Relaxed structures from a DFT study of an O vacancy near the interface of Al2O3 on In0.5Ga0.5As(110)

They can include metastable forms and reference structures, such as a clean host or a free molecule. Learned potentials proposed many of the starting structures, and made any amorphous part.

A periodic cell (Al60As54Ga30H4In24O89, charge +1, net moment 1 μB), relaxed in r2SCAN:
261
Lattice="11.849 0 0 0 12.4576 0 0.4713 -0.3127 30.4117" pbc="T T T"
As 1.669 4.098 0.097
As 7.522 8.219 0.072
As 1.598 8.212 0.161
As 1.626 12.421 0.291
As 7.839 4.144 0.415
Ga 3.088 6.17 0.438
Ga 9.143 6.384 0.368
Ga 9.084 1.912 0.634
Ga 8.965 10.056 0.745
Ga 2.776 2.071 0.831
Ga 2.732 10.281 0.769
As 7.742 12.282 0.803
H 8.533 12.321 2.094
In 0.245 4.116 2.321
In 6.139 8.162 2.348
In 0.278 8.191 2.432
In 6.13 4.153 2.474
As 4.451 6.156 2.524
As 10.455 6.172 2.469
As 4.437 10.196 2.539
In 0.177 12.346 2.484
As 10.501 2.021 2.619
As 4.47 2.097 2.594
As 10.469 10.228 2.654
In 5.836 12.363 2.672
As 1.719 4.089 4.542
As 7.647 8.208 4.527
Ga 9.013 1.986 4.633
As 7.678 4.076 4.594
Ga 3.151 6.128 4.621
Ga 9.053 6.155 4.557
As 1.762 8.186 4.597
Ga 3.103 10.264 4.641
Ga 9 10.285 4.646
As 1.76 12.36 4.595
As 7.607 12.369 4.648
Ga 3.082 2.024 4.666
In 0.126 4.061 6.631
In 0.123 8.202 6.642
In 6.073 8.192 6.638
As 4.455 1.995 6.736
As 10.381 1.974 6.709
In 6.081 4.056 6.69
As 4.472 6.119 6.705
As 10.373 6.13 6.669
As 4.479 10.277 6.692
As 10.38 10.289 6.694
In 0.142 12.363 6.662
In 6.052 12.374 6.753
Ga 3.073 6.122 8.746
As 1.71 8.201 8.735
As 7.661 8.196 8.741
Ga 3.083 10.273 8.733
Ga 3.067 1.991 8.795
Ga 9.028 1.974 8.802
As 7.662 4.042 8.793
As 1.692 4.053 8.755
Ga 9.022 6.123 8.764
Ga 9.018 10.281 8.755
As 1.721 12.357 8.761
As 7.66 12.361 8.82
In 11.977 -0.105 10.845
As 4.455 6.1 10.802
In 6.053 8.171 10.816
In 11.971 8.19 10.823
As 4.475 10.261 10.775
As 10.365 10.274 10.825
In 6.025 -0.087 10.87
As 4.427 1.976 10.887
As 10.366 1.968 10.914
In 6.055 4.03 10.872
In 11.975 4.038 10.868
As 10.369 6.111 10.867
Ga 3.137 10.242 12.829
Ga 8.912 10.284 12.821
Ga 3.122 6.097 12.867
Ga 8.995 6.108 12.943
As 1.753 8.173 12.876
As 7.612 8.169 12.933
As 1.763 12.311 12.912
As 7.581 -0.079 12.987
Ga 3.098 1.96 12.989
Ga 8.967 1.974 12.987
As 1.739 4.031 12.954
As 7.603 4.05 13.012
As 10.288 10.221 14.816
In 11.943 8.223 14.902
As 4.495 10.262 14.884
In 11.885 12.276 14.868
As 10.449 1.957 15.034
As 4.398 6.103 14.988
As 10.403 6.093 15.004
In 6.026 8.147 15.033
In 6.033 4.02 15.141
In 12.041 4.047 15.07
In 6.063 -0.1 15.168
As 4.421 1.979 15.151
Ga 2.635 6.443 16.69
Ga 2.938 10.244 16.757
Ga 8.967 10.077 16.876
As 1.607 -0.098 16.951
Ga 2.79 2.042 17.036
As 7.919 -0.139 17.09
As 7.947 3.745 17.059
Ga 9.047 5.952 17.064
As 1.309 8.417 17.139
As 7.571 7.976 17.2
As 1.519 4.271 17.335
Ga 9.72 1.802 17.423
H 3.896 10.294 18.012
O 3.594 6.676 18.335
O 10.335 10.016 18.285
H 7.187 3.903 18.362
O 10.912 2.884 18.515
O 3.399 1.48 18.915
O 9.981 5.565 18.905
O 10.439 0.56 19.001
O 4.978 4.101 19.156
Al 11.392 4.513 19.182
Al 10.972 11.397 19.185
Al 2.11 0.171 19.312
Al 3.792 5.326 19.424
Al 3.869 7.892 19.581
Al 7.046 8.469 19.642
O 5.187 9.062 19.582
Al 9.749 9.137 19.733
O 8.043 9.916 19.67
O 0.77 11.227 19.753
O 8.771 7.701 19.913
Al 11.191 1.873 20.015
Al 4.018 2.72 20.009
O 6.263 11.642 19.993
O 3.196 11.305 20.24
O 1.113 1.39 20.302
O 2.769 4.124 20.253
Al 8.996 6.062 20.298
O 2.29 8.397 20.346
Al 4.869 10.659 20.315
O 5.94 2.327 20.419
Al 6.241 4.047 20.415
O 0.689 5.721 20.425
O 4.516 6.545 20.542
Al 1.873 10.139 20.542
O 7.342 5.422 20.557
O 11.294 8.587 20.664
Al 6.307 0.706 20.786
O 10.943 3.638 20.802
O 10.065 10.789 20.755
Al 8.114 11.216 20.788
Al 0.78 7.426 20.918
O 8.048 0.549 21.098
O 6.696 7.975 21.412
Al 1.656 4.639 21.529
Al 5.927 6.351 21.633
O 10.665 1.191 21.688
O 3.548 2.183 21.697
Al 1.861 1.816 21.836
O 5.432 4.528 21.933
O 9.816 5.959 21.919
Al 11.173 9.979 21.982
O 5.224 0.429 22.082
O 4.983 10.22 22.082
Al 9.008 1.426 22.239
O 1.182 9.991 22.162
Al 10.202 4.229 22.305
O 7.75 10.514 22.405
O 1.131 3.229 22.558
O 8.74 3.156 22.628
Al 6.444 9.283 22.566
O 2.614 5.471 22.742
O 0.556 7.097 22.73
O 1.417 0.518 22.983
Al 4.812 1.996 23.027
Al 11.47 0.442 23.076
Al 10.62 7.165 23.063
O 5.187 6.618 23.202
O 10.409 8.898 23.182
Al 4.735 11.619 23.238
O 11.021 11.263 23.305
Al 4.313 5.053 23.367
O 8.93 0.452 23.713
Al 1.953 9.684 23.728
O 11.123 4.426 23.787
O 2.873 8.2 23.842
O 6.438 1.975 23.902
Al 1.947 6.639 23.958
Al 7.933 11.414 23.98
Al 7.58 3.31 24.129
O 4.265 3.442 24.079
O 3.211 10.894 24.143
O 4.08 0.744 24.169
O 6.111 8.768 24.197
O 6.229 11.692 24.189
O 11.174 1.589 24.375
Al 0.46 3.032 24.358
Al 4.507 7.676 24.427
Al 2.339 0.604 24.515
Al 10.696 10.054 24.606
O 6.934 4.781 24.656
O 10.119 6.745 24.693
O 3.575 6.053 24.936
O 0.679 9.71 24.918
O 2.057 2.273 24.982
O 8.842 10.282 24.965
Al 9.498 1.286 25.232
Al 5.958 0.653 25.3
O 8.814 2.924 25.359
Al 11.226 5.367 25.353
O 0.893 6.431 25.442
Al 3.675 2.84 25.626
O 12.088 3.871 25.925
Al 6.535 8.54 25.916
O 7.697 0.448 25.95
Al 3.324 11.046 25.979
O 2.06 -0.178 26.055
O 7.514 7.049 26.095
O 4.801 8.208 26.148
Al 9.262 7.066 26.226
Al 6.844 5.341 26.288
O 4.929 11.509 26.318
O 5 1.833 26.355
O 10.75 10.329 26.379
Al 3.757 5.645 26.672
O 2.962 4.029 26.787
O 2.507 9.739 26.833
Al 0.642 9.991 26.772
Al 8.959 10.136 26.798
O 10.073 1.378 26.878
O 10.203 5.721 26.874
O 7.116 9.854 26.936
O 5.359 5.456 27.066
Al 8.975 3.075 27.155
Al 1.15 6.845 27.203
O 9.426 8.414 27.349
Al 1.299 3.716 27.358
O 7.729 4.341 27.481
O 2.876 6.995 27.461
Al 3.716 8.595 27.542
O 12.128 8.323 27.615
Al 7.913 0.36 27.721
Al 5.742 10.77 27.715
Al 1.764 0.343 27.841
O 0.944 1.985 27.828
O 0.482 11.5 27.942
O 0.693 5.322 28.035
O 9.064 11.488 27.996
Al 4.961 1.251 28.106
Al 11.083 1.86 28.218
O 8.015 2.013 28.243
O 6.276 -0.089 28.312
O 3.399 0.582 28.266
O 10.405 3.496 28.267
Al 10.793 5.221 28.512
O 4.713 9.623 28.502
Al 10.656 8.371 28.654
Al 10.72 11.538 28.788
Al 6.95 3.349 28.855
O 5.422 2.615 29.045
O 10.695 0.747 29.508
O 10.626 9.902 29.524
H 4.626 5.906 29.7

A periodic cell (Al60As54Ga30H4In24O89, charge +2), relaxed in r2SCAN:
261
Lattice="11.849 0 0 0 12.4576 0 0.4713 -0.3127 30.4117" pbc="T T T"
As 1.671 4.105 0.102
As 7.521 8.216 0.073
As 1.611 8.211 0.167
Ga 9.144 6.377 0.345
As 1.634 12.422 0.288
As 7.834 4.141 0.405
Ga 3.097 6.163 0.44
Ga 9.085 1.907 0.616
Ga 8.966 10.053 0.737
Ga 2.785 2.075 0.819
Ga 2.744 10.282 0.753
As 7.746 12.281 0.805
H 8.543 12.324 2.092
In 0.247 4.127 2.316
In 6.149 8.171 2.345
In 0.284 8.199 2.422
In 6.141 4.162 2.462
As 4.457 6.172 2.529
As 10.454 6.186 2.458
As 4.446 10.21 2.536
In 0.19 12.353 2.475
As 10.506 2.03 2.608
As 4.476 2.112 2.592
As 10.473 10.241 2.651
In 5.845 12.376 2.665
As 1.724 4.109 4.536
Ga 9.066 6.167 4.546
As 7.658 8.23 4.526
Ga 9.026 1.999 4.619
As 7.685 4.097 4.587
Ga 3.158 6.142 4.618
As 1.765 8.208 4.594
Ga 3.115 10.277 4.631
Ga 9.016 10.3 4.645
As 1.766 12.381 4.593
As 7.615 12.389 4.643
Ga 3.094 2.037 4.659
In 0.142 4.087 6.628
In 0.141 8.228 6.643
In 6.092 8.218 6.635
In 0.16 -0.07 6.663
In 6.068 -0.057 6.748
As 4.465 2.027 6.73
As 10.392 2.007 6.699
In 6.095 4.082 6.681
As 4.482 6.155 6.702
As 10.382 6.165 6.665
As 4.49 10.309 6.684
As 10.391 10.323 6.698
As 1.711 4.083 8.746
As 1.725 8.231 8.737
As 7.673 8.229 8.741
Ga 3.106 10.292 8.729
As 1.738 -0.072 8.759
As 7.673 -0.065 8.81
Ga 3.091 2.011 8.799
Ga 9.046 1.998 8.797
As 7.668 4.077 8.787
Ga 3.096 6.143 8.751
Ga 9.043 6.144 8.766
Ga 9.037 10.304 8.764
As 4.466 6.147 10.811
In 6.078 8.206 10.825
In 11.999 8.223 10.835
As 4.495 10.306 10.766
As 10.386 10.31 10.827
In 6.054 -0.051 10.879
In 12.004 -0.079 10.853
As 4.446 2.019 10.89
As 10.395 2.005 10.889
In 6.082 4.066 10.884
In 12.002 4.07 10.866
As 10.391 6.151 10.865
Ga 3.173 10.273 12.835
Ga 8.941 10.298 12.839
As 1.78 -0.115 12.914
As 1.76 4.056 12.947
Ga 3.135 6.12 12.883
As 1.769 8.22 12.889
As 7.63 8.194 12.936
As 7.622 -0.047 12.969
Ga 3.131 1.978 13.01
Ga 9.011 1.997 12.98
As 7.632 4.082 13.011
Ga 9.028 6.135 12.954
As 4.574 10.335 14.846
In 11.976 8.278 14.944
As 10.285 10.263 14.851
In 11.901 12.292 14.882
As 10.483 1.989 15.007
As 4.41 6.133 14.988
As 10.435 6.148 15.014
In 6.038 8.176 15.04
As 4.46 1.997 15.15
In 6.056 4.051 15.144
In 12.05 4.077 15.064
In 6.178 -0.045 15.214
Ga 2.645 6.442 16.702
Ga 3.046 10.314 16.738
As 1.644 -0.084 16.929
Ga 8.94 10.129 16.92
Ga 2.814 2.049 17.04
As 7.959 3.769 17.026
Ga 9.046 5.971 17.063
As 1.411 8.49 17.137
As 7.897 -0.103 17.213
As 7.572 7.999 17.193
As 1.516 4.273 17.326
Ga 9.705 1.746 17.403
H 4.039 10.445 17.957
H 7.173 3.929 18.311
O 10.327 9.991 18.295
O 3.587 6.649 18.351
O 10.888 2.859 18.497
O 3.395 1.467 18.912
O 9.973 5.556 18.894
O 10.457 0.531 18.994
O 4.978 4.08 19.162
Al 11.368 4.486 19.175
Al 10.959 11.367 19.207
Al 2.102 0.151 19.308
Al 3.793 5.301 19.438
Al 3.852 7.861 19.604
Al 7.028 8.448 19.645
O 5.162 9.035 19.576
Al 9.732 9.111 19.742
O 8.034 9.888 19.682
O 0.768 11.206 19.733
O 8.75 7.672 19.898
Al 11.18 1.85 20.005
Al 4.014 2.698 20.014
O 6.257 11.607 20.021
O 3.182 11.277 20.23
O 1.105 1.372 20.294
O 2.76 4.102 20.25
Al 8.986 6.039 20.294
Al 4.853 10.633 20.313
O 5.928 2.305 20.426
Al 6.234 4.023 20.429
O 0.676 5.698 20.424
O 2.272 8.371 20.357
Al 1.857 10.116 20.541
O 7.336 5.396 20.558
O 4.507 6.519 20.557
O 11.274 8.56 20.671
Al 6.295 0.684 20.789
O 10.919 3.616 20.789
O 10.055 10.767 20.762
Al 8.087 11.199 20.787
Al 0.762 7.4 20.927
O 8.036 0.531 21.1
O 6.682 7.956 21.413
Al 1.648 4.62 21.527
Al 5.922 6.33 21.643
O 10.655 1.172 21.684
O 3.535 2.166 21.699
Al 1.847 1.798 21.83
O 5.426 4.508 21.942
O 9.805 5.941 21.915
Al 11.155 9.959 21.992
O 5.205 0.411 22.083
O 4.964 10.195 22.083
Al 8.997 1.408 22.238
O 1.163 9.976 22.16
Al 10.189 4.209 22.299
O 7.737 10.495 22.409
O 1.114 3.211 22.55
O 8.728 3.138 22.628
Al 6.43 9.266 22.568
O 2.602 5.453 22.742
O 0.539 7.076 22.735
O 1.405 0.503 22.981
Al 4.8 1.978 23.028
Al 11.457 0.424 23.074
Al 10.602 7.146 23.063
O 5.177 6.599 23.209
O 10.395 8.88 23.193
Al 4.721 11.598 23.236
O 11.008 11.246 23.312
Al 4.301 5.036 23.371
O 8.917 0.436 23.714
Al 1.937 9.668 23.726
O 11.11 4.411 23.78
O 2.856 8.183 23.842
O 6.424 1.958 23.903
Al 1.934 6.621 23.957
Al 7.918 11.399 23.981
Al 7.567 3.292 24.129
O 4.253 3.425 24.081
O 3.198 10.877 24.14
O 4.069 0.729 24.176
O 6.096 8.752 24.199
O 6.213 11.672 24.191
Al 0.444 3.018 24.349
O 11.161 1.574 24.372
Al 4.492 7.663 24.427
Al 2.327 0.594 24.511
Al 10.681 10.04 24.614
O 6.92 4.762 24.659
O 10.098 6.723 24.692
O 3.559 6.038 24.938
O 0.666 9.697 24.922
O 2.042 2.261 24.982
O 8.831 10.271 24.971
Al 9.489 1.271 25.228
Al 5.939 0.636 25.299
Al 11.206 5.351 25.347
O 8.801 2.907 25.36
O 0.877 6.413 25.442
Al 3.664 2.825 25.626
O 12.066 3.854 25.919
Al 6.519 8.525 25.917
O 2.049 -0.19 26.05
O 7.678 0.431 25.953
Al 3.311 11.029 25.971
O 7.496 7.032 26.1
Al 9.243 7.049 26.224
O 4.785 8.193 26.151
Al 6.826 5.324 26.289
O 4.911 11.496 26.324
O 4.987 1.82 26.362
O 10.738 10.312 26.393
Al 3.745 5.632 26.672
O 2.95 4.015 26.785
O 2.494 9.727 26.836
Al 0.634 9.979 26.772
Al 8.939 10.123 26.8
O 10.06 1.356 26.878
O 10.193 5.712 26.878
O 7.098 9.837 26.942
O 5.344 5.437 27.075
Al 8.956 3.055 27.154
Al 1.137 6.826 27.199
Al 1.285 3.703 27.338
O 9.407 8.399 27.349
O 7.712 4.323 27.483
O 2.862 6.98 27.466
Al 3.701 8.581 27.542
O 12.12 8.306 27.622
Al 7.892 0.343 27.719
Al 5.724 10.754 27.719
Al 1.753 0.338 27.823
O 0.933 1.979 27.828
O 0.475 11.495 27.943
O 0.683 5.302 28.035
O 9.046 11.474 28.001
Al 4.947 1.234 28.108
Al 11.071 1.848 28.209
O 8 1.996 28.249
O 6.259 -0.106 28.321
O 3.38 0.574 28.275
O 10.386 3.478 28.267
Al 10.784 5.198 28.505
O 4.694 9.609 28.513
Al 10.643 8.373 28.639
Al 10.707 11.53 28.773
Al 6.931 3.331 28.851
O 5.406 2.592 29.061
O 10.687 0.738 29.506
O 10.62 9.896 29.523
H 4.643 5.907 29.712

A periodic cell (Al60As54Ga30H4In24O89, charge +2), relaxed in r2SCAN:
261
Lattice="11.849 0 0 0 12.4576 0 0.4713 -0.3127 30.4117" pbc="T T T"
Ga 9.237 6.665 0.149
As 1.786 8.25 0.065
As 7.401 8.335 0.115
As 2.119 4.179 0.176
Ga 3.177 10.246 0.199
Ga 3.568 2.204 0.346
As 7.849 4.242 0.313
Ga 3.387 6.374 0.397
Ga 9.033 1.981 0.609
Ga 8.998 10.047 0.709
As 7.809 12.305 0.801
H 8.68 12.361 2.04
In 0.46 0.015 2.058
In 0.329 4.213 2.19
As 10.515 6.277 2.297
In 0.398 8.264 2.296
As 10.656 2.073 2.442
In 6.315 4.244 2.444
In 6.207 8.271 2.416
As 4.514 10.302 2.36
As 4.698 2.168 2.518
As 4.597 6.228 2.549
As 10.664 10.367 2.481
In 5.987 12.394 2.676
As 1.861 -0.002 4.344
As 1.807 4.173 4.42
Ga 3.195 2.105 4.498
Ga 9.202 2.051 4.532
As 7.859 4.159 4.542
Ga 9.22 6.234 4.467
As 1.851 8.263 4.491
As 7.838 8.322 4.478
Ga 3.192 10.337 4.456
Ga 9.22 10.397 4.545
As 7.781 -0.011 4.613
Ga 3.237 6.199 4.576
In 0.295 -0.009 6.492
As 4.575 10.372 6.538
As 4.553 2.083 6.607
As 10.52 2.058 6.63
In 0.255 4.145 6.55
In 6.205 4.13 6.602
As 4.597 6.218 6.636
As 10.497 6.227 6.606
In 0.259 8.282 6.575
In 6.211 8.295 6.56
As 10.529 10.388 6.633
In 6.171 0 6.68
As 1.833 -0.02 8.633
Ga 3.213 10.345 8.623
Ga 9.142 2.04 8.726
Ga 3.195 2.06 8.709
As 1.813 4.138 8.677
As 7.755 4.122 8.722
Ga 3.207 6.195 8.697
Ga 9.132 6.192 8.709
As 1.831 8.283 8.671
As 7.763 8.286 8.684
Ga 9.135 10.362 8.698
As 7.753 -0.015 8.762
As 4.567 10.357 10.693
In 0.242 -0.032 10.751
In 6.141 -0.008 10.844
As 4.515 2.059 10.834
As 10.475 2.052 10.821
In 0.236 4.12 10.799
In 6.158 4.104 10.824
As 4.546 6.194 10.774
As 10.465 6.202 10.817
In 0.232 8.273 10.772
In 6.159 8.257 10.775
As 10.461 10.361 10.778
Ga 3.187 6.165 12.849
As 1.824 8.268 12.847
Ga 3.236 10.321 12.775
Ga 9.016 10.341 12.813
As 1.82 -0.077 12.855
Ga 9.086 2.027 12.923
As 1.812 4.101 12.906
Ga 9.087 6.174 12.918
As 7.688 8.239 12.902
As 7.683 -0.006 12.95
Ga 3.182 2.011 12.97
As 7.692 4.115 12.956
In 11.939 -0.134 14.849
As 4.633 10.398 14.793
In 12.03 8.32 14.92
As 10.317 10.29 14.86
As 10.516 2.025 14.966
In 0.233 4.104 15.02
As 4.441 6.168 14.966
As 10.47 6.192 14.997
In 6.068 8.219 15.005
As 4.488 2.01 15.128
In 6.075 4.074 15.074
In 6.274 0 15.228
Ga 2.676 6.434 16.709
Ga 3.133 10.34 16.713
As 1.668 -0.1 16.918
Ga 8.925 10.195 16.928
Ga 2.827 2.033 17.044
As 7.941 3.818 16.97
Ga 9.016 6.019 17.019
As 1.49 8.52 17.108
As 7.546 8.056 17.196
As 7.846 -0.061 17.346
Ga 9.646 1.746 17.337
As 1.517 4.268 17.31
H 4.127 10.488 17.928
H 7.107 3.987 18.222
O 10.259 9.955 18.349
O 3.564 6.607 18.398
O 10.857 2.81 18.457
O 3.356 1.433 18.948
O 9.925 5.527 18.889
O 10.433 0.483 19.026
Al 11.316 4.44 19.134
O 4.937 4.041 19.238
Al 2.06 0.115 19.318
Al 10.895 11.325 19.262
Al 3.735 5.251 19.486
Al 3.787 7.811 19.665
Al 6.947 8.416 19.698
O 5.084 9.002 19.665
O 0.716 11.156 19.747
Al 9.646 9.077 19.787
O 7.952 9.85 19.776
O 8.656 7.629 19.911
Al 11.143 1.805 19.99
Al 3.962 2.65 20.068
O 6.176 11.572 20.165
O 1.066 1.318 20.322
O 2.703 4.046 20.288
Al 8.902 5.988 20.27
O 3.127 11.236 20.265
O 2.201 8.333 20.393
Al 4.781 10.592 20.427
O 5.851 2.252 20.499
Al 6.16 3.967 20.529
O 0.639 5.656 20.455
O 7.263 5.336 20.615
O 4.424 6.466 20.634
Al 1.8 10.082 20.573
O 10.886 3.565 20.744
O 11.193 8.508 20.724
O 9.989 10.734 20.818
Al 6.213 0.651 20.933
Al 0.702 7.354 20.949
Al 7.989 11.174 20.862
O 7.965 0.503 21.169
O 6.6 7.906 21.482
Al 1.587 4.559 21.567
O 10.611 1.139 21.706
Al 5.83 6.278 21.734
O 3.478 2.131 21.766
Al 1.788 1.747 21.869
O 9.75 5.91 21.872
Al 11.108 9.951 22.03
O 5.361 4.444 22.055
Al 10.172 4.185 22.232
O 1.12 9.963 22.205
O 4.886 10.184 22.206
O 5.153 0.389 22.263
Al 8.962 1.368 22.274
O 7.616 10.477 22.503
O 1.044 3.148 22.579
O 8.727 3.119 22.634
Al 6.337 9.212 22.639
O 2.535 5.374 22.807
O 0.47 7.051 22.754
O 1.352 0.458 23.034
Al 10.515 7.16 22.988
Al 11.413 0.396 23.092
Al 4.666 1.976 23.158
O 10.333 8.881 23.213
O 5.104 6.536 23.31
O 10.961 11.226 23.37
Al 4.653 11.585 23.413
Al 4.216 4.955 23.505
O 8.832 0.379 23.744
O 11.11 4.431 23.681
O 6.432 2.004 23.845
Al 1.895 9.626 23.773
O 2.789 8.127 23.86
Al 1.863 6.575 23.974
Al 7.592 3.329 24.107
Al 7.846 11.329 24.078
O 3.909 0.734 24.309
O 4.17 3.355 24.297
O 6.014 8.705 24.279
O 3.219 10.746 24.282
O 11.085 1.543 24.387
Al 12.183 3.015 24.441
O 6.129 11.686 24.439
Al 4.402 7.632 24.505
Al 2.165 0.641 24.614
O 9.97 6.735 24.615
O 6.953 4.77 24.696
Al 10.647 10.002 24.658
O 3.475 6.013 24.995
O 0.627 9.637 24.973
O 8.764 10.184 25.035
O 1.875 2.287 25.102
Al 6.24 0.852 25.227
Al 11.092 5.415 25.169
Al 9.472 1.182 25.258
O 8.717 2.8 25.391
O 0.798 6.341 25.442
Al 3.585 2.582 25.919
O 7.78 0.348 26.003
O 11.641 3.858 25.951
Al 6.437 8.445 25.991
Al 3.148 10.961 26.068
O 1.863 12.172 26.072
O 7.45 6.985 26.151
Al 9.194 7.042 26.212
Al 6.775 5.27 26.34
O 4.678 8.262 26.251
O 5.327 1.814 26.374
O 10.691 10.27 26.43
Al 3.705 5.581 26.695
O 10.191 5.732 26.808
O 10.02 1.212 26.908
Al 0.557 9.9 26.854
Al 8.903 10.024 26.857
O 4.529 11.557 26.889
O 3.029 3.973 26.955
O 2.398 9.658 26.978
O 6.991 9.775 27.004
O 5.313 5.582 27.098
Al 8.76 2.887 27.186
Al 1.074 6.696 27.233
O 9.36 8.339 27.375
O 3.187 1.43 27.509
O 7.491 4.115 27.506
Al 11.149 4.484 27.528
O 2.792 6.892 27.49
O 12.056 8.183 27.636
Al 3.571 8.494 27.684
Al 7.872 0.186 27.793
Al 1.706 0.409 27.847
Al 4.88 0.929 27.886
Al 5.663 10.612 27.884
O 12.273 11.488 28.002
O 0.828 2.053 28.085
O 0.812 5.101 28.092
O 9.001 11.339 28.071
Al 10.973 1.734 28.252
O 7.89 1.83 28.326
O 10.165 3.318 28.282
Al 1.907 3.541 28.27
O 6.269 -0.271 28.422
Al 10.594 8.176 28.715
O 4.612 9.485 28.773
Al 10.671 11.436 28.809
Al 6.806 3.126 28.946
O 5.29 2.192 29.197
O 10.623 9.789 29.509
O 10.631 0.639 29.553
H 4.969 6.045 29.706
As 2.669 -0.199 30.257
